Simulation summary

According to HSE06+D3(BJ), the S_Se⁰ defect (site 1 of 4) in NbWS₂Se₂ (Cm) (24-atom simulation cell, with respect to the elemental phases) (remark: doubtful: it includes the strain energy of another functional's geometry) has a formation energy of -0.4 eV. At the r²SCAN level, the v_V⁰ defect in V₂Mo₇ (P3̄m1) (Mo-rich environment, 36 atoms per supercell) shows a formation energy of 3.5 eV. According to PBEsol, a neutral Cu vacancy (site 3 of 3) in Sr2Cu4AsSb3 (P-4m2) (30-atom cell, from the pure elements) has a formation energy of 0.3 eV. At the r2SCAN-L level, the Hgᵢ⁰ defect in CdHg₂Te₃ (Pmm2) (24-atom simulation cell, with respect to the elemental phases) (remark: doubtful: it includes the strain energy of another functional's geometry) shows a formation energy of 1.5 eV.